Simulation summary

DFT (r2SCAN) predicts that Ni2PtMnN [P4/mmm, #123] (remark: doubtful) has a bulk modulus of 207 GPa. revTPSS predicts that ordered TiPtSn0.5Si0.5 [R3m, #160] has a volume of 18 Å³ per atom. DFT-PBEsol gives PtMn5 [Cmmm, #65] (remark: doubtful; without LO-TO splitting) a highest zone-center phonon frequency of 275 cm⁻¹. DFT (r2SCAN) predicts that RuScK2O6 [Amm2, #38] (with the lattice vectors of K2TiRuO6) has a mean distance to the nearest neighbour of 1.993 Å and a mean distance from the Sc site to its first shell of neighbours of 1.889 Å. MGGAC predicts that HfSr2O4 [Pbam, #55] has a computed band gap of 4.2 eV. DFT (LDA) gives B6NP5 [Pmm2, #25] a volume of 10 Å³ per atom. PBE0+SOC gives Mg2CdHgZnS5 [Cm] a computed band gap of 3.2 eV. hybrid DFT (HSE06) gives GeVTe3 [R-3, #148] (with the lattice vectors of GeCrTe3) a net magnetic moment of 0.4 μB per atom. PBEsol+D3 predicts that CsRbH2Cl4 [I422] has a mean electron effective mass of 0.42 electron masses. DFT-PBEsol predicts that TaNaO2 [P6_3/mmc, #194] has a computed smallest direct gap of 1.358 eV. DFT-PBEsol predicts that MgTiIrTl [F-43m] has a mean electron effective mass of 2.05 electron masses. In the lab, InP (zincblende, F-43m) shows a band gap of 1.34 eV (300 K, direct). M06-2X predicts that InP [P4_2/mnm, #136] has a computed band gap of 3.9 eV. DFT (LDA) gives CuNi2Hf [P4/mmm, #123] (remark: doubtful: it includes the strain energy of another functional's geometry) a formation energy of -0.3 eV per atom. r2SCAN+SOC predicts that LaNi3Cu2 [P6/mmm] (-1.2% biaxial strain in the (0001) plane) has a density of states within about 0.2 eV of the Fermi level of 0.553 states/eV per atom, an energy relative to the unstrained cell of 3.456 meV/atom and a mean in-plane stress, positive in tension of -3.189 GPa. DFT-PBEsol gives Cu3Fe [P4/mmm, #123] a volume of 11 Å³ per atom. DFT (r2SCAN) gives ZnRhIrTa [I-4m2, #119] a resistivity times mean free path, ρλ (in the basal plane) of 50.00 10⁻¹⁶ Ω m² and a resistivity times mean free path, ρλ (along c) of 5.584 10⁻¹⁶ Ω m². hybrid DFT (HSE06) gives Cu4FeS4 [I-42m, #121] (at 4.5 gigapascals) a net magnetic moment of 0.4 μB per atom. mBJ gives In2ScYN4 [P2/m, #10] (remark: doubtful) a hole mass (harmonic mean over directions) of 0.508 m_e. DFT (r2SCAN) gives ordered PbSe0.2Te0.8 [R3m, #160] a hole mass (harmonic mean over directions) of 0.556 m_e. DFT-PBEsol gives PbCoTi2 [F-43m, #216] (with the lattice vectors of Ti2CoAl) a lowest optical phonon at the zone centre (negative if imaginary) of 205.4 cm⁻¹. HISS gives NaKPH [P3m1, #156] an elastic Debye temperature of 272.7 K. r2SCAN+rVV10 gives ordered Mg0.2Cd0.2Zn0.6Se [R3m, #160] a formation energy of -0.9 eV per atom. MS-PBEl predicts that AlAg2Au2 [I4/mmm, #139] has a volume of 17 Å³ per atom. TM gives Co2Si2Ge [P-3m1, #164] a volume of 12 Å³ per atom.